Within HSE06 hybrid DFT, Ni substituting for Zn in La2FeZnC (P4/mmm) (1 in 6) is found to have a spin polarisation near the Fermi level of 11.07 % and a largest spin moment on one atom of 2.750 μB.
Within mBEEF, the neutral Mg self-interstitial in Mg7TiH16 (No. 225) (24-site supercell) (remark: doubtful) is found to have a spin polarisation near the Fermi level of -28.35 %.
Within DFT (PBEsol), a neutral Co-site vacancy (next to 8 Ga) in Co4ZnGa3 (No. 123) (32-site supercell) is found to have a spin polarisation near the Fermi level of 0.59 % and a largest spin moment on one atom of 0.247 μB.
Ti-site Mn (site 1 of 2) in Ti3Pt2PdZn2Al (No. 38) (x_Mn = 11.1%) was studied in HISS, where its spin polarisation near the Fermi level equals -10.14 %, its net spin moment of the cell equals 2.498 μB and its largest spin moment on one atom equals 4.433 μB.
Within HSE06 hybrid DFT, a thin (010)-oriented layer of MnPdTe4 (thickness ≈ 8 Å, indexed as {11-20} in the underlying hexagonal cell, Ni substituted for the outermost Mn) is found to have a spin polarisation near the Fermi level of 19.50 % and a largest spin moment on one atom of 3.793 μB.
The (10-10) surface of Sc2Co3Si (P63/mmc) (4.3 Å film) was studied in r2SCAN meta-GGA (remark: doubtful), where its spin polarisation near the Fermi level equals -31.98 %.
Within r2SCAN+D3(BJ), an isolated sheet of VSe5 is found to have a spin polarisation near the Fermi level of 39.68 % and a largest spin moment on one atom of 1.305 μB.
The (100) face of Fe4Ni5 (No. 139) (d_slab = 15.0 Å) was studied in HISS (remark: doubtful), where its spin polarisation near the Fermi level equals 24.07 %.
Within DFT (PBEsol), a neutral Ni vacancy in Co5Ni2Al7 (P-1) (28-atom cell) is found to have a spin polarisation near the Fermi level of 0.18 %.
Within HSE06 hybrid DFT, the (110) face of MgMnAu2 (No. 123) (d_slab = 6.8 Å) (remark: doubtful) is found to have a spin polarisation near the Fermi level of -31.86 %.
Within r2SCAN+rVV10, vanadium-site Cr in VNi3Se4 (No. 215) (1 of 4 replaced) is found to have a spin polarisation near the Fermi level of -26.58 %, a net spin moment of the cell of 10.03 μB and a largest spin moment on one atom of 1.474 μB.
Pb substituting for Mg in antiperovskite MgCo3C (Pm-3m) (1 in 8) was studied in optPBE-vdW, where its spin polarisation near the Fermi level equals -18.72 % and its largest spin moment on one atom equals 0.340 μB.